Computed values

According to PET-OMat-S (machine-learned potential), Ti3Pt2NiSi3 (Imm2) (remark: without LO-TO splitting) has a highest zone-center phonon of 376 cm-1. According to MACE-MPA-0 (machine-learned potential), Ir₄NiCu₅ (P3m1) (remark: without LO-TO splitting) has a highest zone-center phonon of 238 cm-1. At the MACE-MPA-0 (machine-learned potential) level, ScAgO2 (P3m1) (remark: without LO-TO splitting) shows a highest zone-center phonon of 545 cm-1. At the DFT-PBEsol level, MnIrNiAl (Pmmm) (remark: without LO-TO splitting) shows a highest zone-center phonon of 362 cm-1.